SiH$_{3}$SiH* → SiH$_{3}$* + SiH* on the Si-terminated ZrSi$_{2}$(021) surface (c < a < b); r2SCAN+rVV10//rev-vdW-DF2 (remark: not checked against measurements; a bond is so stretched that an adsorbate may be little more than its pieces); surface reaction energy ΔE, each adsorbate in its own cell: -0.87 eV
the reaction H2* + Br* → HBr* + H* on Sc/Si-terminated ScSi(010) (axes c < a < b); RPBE//rev-vdW-DF2 (remark: not checked against measurements); surface reaction energy ΔE, each adsorbate in its own cell: 2.09 eV